First-principles data

We ran the Bethe-Salpeter equation (on r2SCAN's bands, from HSE06's gap) on Cs3Bi2Cl9 in R-3m (gap: HSE06) and found that its excitation energy of the lowest bright exciton (using the HSE06 band gap) is 3.29 eV.